1. Ti3Ir2Ge3 (P-62m, no. 189): r²SCAN E_f -0.68 eV/atom
2. InY4Ga3 (P4/mmm, no. 123): PET-OMat-S (machine-learned potential) E_f -0.56 eV/atom
3. Mo2GeSi3 (P4mm, no. 99): r²SCAN E_f -0.36 eV/atom
4. Ta5Pt (C2/m, no. 12): LDA (remark: doubtful: it includes the strain energy of another functional's geometry) E_f -0.25 eV/atom
5. LaAlSi (I41md, no. 109): vdW-DF2 (remark: doubtful: it includes the strain energy of another functional's geometry) E_f -0.54 eV/atom
6. Sn4S3Se3Te2 (P3m1, no. 156): HSE (remark: doubtful: it includes the strain energy of another functional's geometry) E_f -0.23 eV/atom
7. PbSi3Ge4 (R3m, no. 160): HSE E_f 0.16 eV/atom
8. Cd4MgTe5 (R3m, no. 160): r²SCAN E_f -0.66 eV/atom
9. Ti3Te5Se (R3, no. 146): r2SCAN+rVV10 E_f -0.91 eV/atom
10. Li4CuNBrCl (Imm2, no. 44): LDA (remark: doubtful: it includes the strain energy of another functional's geometry) E_f -1.17 eV/atom
11. Sn4HfS4Se6 (P3m1, no. 156): rVV10 E_f -0.58 eV/atom
12. CsNaH4N2 (Pm): r²SCAN E_f -0.36 eV/atom